With DFT (PBEsol), we obtain for a neutral Cu vacancy in fluorite-type Al2Cu [Fm-3m] (48-atom cell) a density of states within about 0.4 eV of the Fermi energy of 0.304 states/eV per atom.
With DFT (r2SCAN), we obtain for the point defect V_{In}^× in InAl2Sb3 [No. 8] (30-atom supercell, elemental reference states) a formation energy E_f of 3.01 eV.
Calculations on an isolated sheet of MoW3Se2Te6 with DFT (PBEsol) yield a formation energy of -0.20 eV/atom.
With DFT (PBE), we obtain for W3PdGe2Si3 [No. 42] an average distance between Pd and its 10 nearest neighbours of 2.710 Å.